Simulation summary

crystal  symmetry  theory  remark  result
Tl3VF6  R-3m  r²SCAN+U  the magnetic order is undecided  maximum on-site magnetic moment 1.54 μB; magnetic polarization J 0.12 T; energy of the lowest non-ferromagnetic order relative to the ferromagnetic state 0.0 meV per magnetic atom
NiFe2S4  #74  DFT-r2SCAN  -  maximum on-site magnetic moment 3.56 μB; magnetic polarization J 0.18 T; magnitude of the spin polarization at the Fermi level 17 %; energy of the lowest non-ferromagnetic order relative to the ferromagnetic state -135 meV per magnetic atom
SrCo2As2  I4/mmm  DFT-r2SCAN  -  maximum on-site magnetic moment 1.08 μB; magnetic polarization J 0.00 T; magnitude of the spin polarization at the Fermi level 0.0 %; energy of the lowest non-ferromagnetic order relative to the ferromagnetic state -5 meV per magnetic atom
Sr4Mn3O9  I4mm  r²SCAN+U  -  maximum on-site magnetic moment 3.12 μB; magnetic polarization J 0.00 T; energy of the lowest non-ferromagnetic order relative to the ferromagnetic state -40 meV per magnetic atom
La2Fe2Co12Zn3  R3m  DFT-r2SCAN  -  maximum on-site magnetic moment 2.94 μB; magnetic polarization J 1.10 T; magnitude of the spin polarization at the Fermi level 50 %; energy of the lowest non-ferromagnetic order relative to the ferromagnetic state 96 meV per magnetic atom
KFe2F6  P-31c  r²SCAN+U  the magnetic order is undecided  maximum on-site magnetic moment 4.08 μB; magnetic polarization J 0.00 T; energy of the lowest non-ferromagnetic order relative to the ferromagnetic state -1 meV per magnetic atom
TlCoF6  #87  r²SCAN+U  -  maximum on-site magnetic moment 3.12 μB; magnetic polarization J 0.00 T; energy of the lowest non-ferromagnetic order relative to the ferromagnetic state -18 meV per magnetic atom
NiAlO3  R3  r²SCAN+rVV10  -  maximum on-site magnetic moment 1.48 μB; magnetic polarization J 0.27 T; energy of the lowest non-ferromagnetic order relative to the ferromagnetic state 5 meV per magnetic atom
Ni2OF3  #38  r²SCAN+U  -  maximum on-site magnetic moment 1.81 μB; magnetic polarization J 0.00 T; energy of the lowest non-ferromagnetic order relative to the ferromagnetic state -20 meV per magnetic atom
Cs4Ni2O5  #12  DFT-r2SCAN  -  maximum on-site magnetic moment 1.56 μB; magnetic polarization J 0.00 T; energy of the lowest non-ferromagnetic order relative to the ferromagnetic state -208.3 meV per magnetic atom
Ba2CuO3  #71  DFT-PBEsol  the magnetic order is undecided  maximum on-site magnetic moment 0.06 μB; magnetic polarization J 0.01 T; magnitude of the spin polarization at the Fermi level 32 %; energy of the lowest non-ferromagnetic order relative to the ferromagnetic state 1 meV per magnetic atom
Sc5Cl8  #12  DFT-r2SCAN  -  maximum on-site magnetic moment 0.35 μB; magnetic polarization J 0.00 T; magnitude of the spin polarization at the Fermi level 0.0 %; energy of the lowest non-ferromagnetic order relative to the ferromagnetic state -4 meV per magnetic atom